crystal; system; method; remark; quadrupole coupling C_Q of ¹⁷O [MHz]; field-gradient asymmetry η
a-InGaZnO4 at a low density of 4.75 g/cm³; "O atom (bonded to 3 In; 2.85 Å from the defect) at interstitial H (charge -1; as H on metal; nearest metals Ga at 1.6 Å, In at 2.2 Å, Zn at 3.5 Å, Zn at 3.8 Å and In at 4.0 Å)"; DFT-r2SCAN; "such values missed their lab check; a learned potential made the glass; usually not the lowest form at this charge"; 3.53; 0.49